Computed values

We ran DFT-PBEsol on Ba2CoGa in R3m and found that its incompressibility is 18 GPa. We ran DFT (r2SCAN) on wurtzite-stannite Cu2CdSiS4 (at 2.5 GPa) (remark: without LO-TO splitting) and found that its ω_max(Γ) is 535 cm^-1. When Mg2Cd3S4Te in R3m is calculated with DFT-PBEsol, the formation energy from the elements is -0.81 eV per atom. When Ba2LuPO6 in Fm-3m (+1.6% biaxial strain in the (001) plane, other dimensions held) is calculated with DFT-PBEsol, the computed Eg is 4.12 eV. We ran hybrid DFT (HSE06) on Ta2HfVN4 in P4mm (on the lattice of Ta2NbVN4) and found that its computed Eg is 0.00 eV. When SrOs2O6 in P-31m (+1% biaxial strain in the (0001) plane) is calculated with DFT (r2SCAN), the elastic strain energy is 2.415 meV/atom and the average in-plane stress (tensile positive) is 2.816 GPa. When Ga2AlP2As in I-4m2 is calculated with DFT-PBEsol, the S-wave velocity of the polycrystalline material is 3.440 km/s and the Debye temperature from elastic constants is 412.1 K. When RuCuP in F-43m is calculated with DFT-PBEsol, the volume per atom is 13.2 Å³/atom. We ran rigid-ion Morse (force field) on Ca2SiGe3O10 in P-1 and found that its incompressibility is 93 GPa. When AgCu in Pm-3m is calculated with OFR2, the formation energy from the elements is 0.13 eV per atom. When Ca2Li3 in P-3m1 is calculated with DFT-PBEsol, the volume per atom is 30.1 Å³/atom. When Ba2LaTaO6 in C2/m is calculated with hybrid DFT (HSE06) (remark: without LO-TO splitting), the ω_max(Γ) is 793 cm^-1. When HfZr3P2 in I4mm is calculated with hybrid DFT (HSE06), the computed Eg is 0.00 eV. We ran DFT (r2SCAN) on CaPd2Zn2 in Fmmm and found that its volume per atom is 18.7 Å³/atom. We ran PET-MAD-S 1.6 (machine-learned potential) on Cd4HgTe5 in R3m (+3% shear strain between [11-20] and [0001]) and found that its lowest ω_opt(Γ) (< 0 if imaginary) is 17.29 cm^-1. We ran SevenNet-0 (machine-learned potential) on CaAl2SnO6 in R3 (remark: without LO-TO splitting) and found that its ω_max(Γ) is 687 cm^-1. We ran DFT-PBEsol on ScPt2Ag in I4/mmm and found that its (ρλ)_avg over directions is 13.70 10⁻¹⁶ Ω m², its in-plane ρ0 × λ (⊥ c) is 14.79 10⁻¹⁶ Ω m², its ρλ product along [001] is 11.93 10⁻¹⁶ Ω m², its Poisson's ratio (Hill) is 0.318, its polycrystalline P-wave velocity is 4.469 km/s and its S-wave velocity of the polycrystalline material is 2.310 km/s. We ran r2SCAN+D3(BJ) on VF5 in P4/n (remark: doubtful: two programs disagree under rVV10) and found that its lowest ω_opt(Γ) (< 0 if imaginary) is 59.08 cm^-1. We ran DFT (r2SCAN) on ZrSSe in P-3m1 and found that its computed Eg is 0.92 eV. When it is measured, the band gap is 1.46 eV (single crystal, n-type, approximate). When Sr4Ir4AlCdSi2 in I4mm is calculated with DFT (r2SCAN), the volume per atom is 24.1 Å³/atom. We ran DFT-PBEsol on MgScTa in P3m1 (remark: doubtful: two programs disagree under PBEsol) and found that its EPC constant λ is 0.468. We ran PET-OMat-S (machine-learned potential) on GaO in Immm and found that its volume per atom is 14.1 Å³/atom. We ran DFT (r2SCAN) on CsMg4PAs2 in P4/mmm and found that its computed Eg is 1.71 eV. When LiSnBi in R-3m is calculated with DFT (r2SCAN), the volume per atom is 27.8 Å³/atom.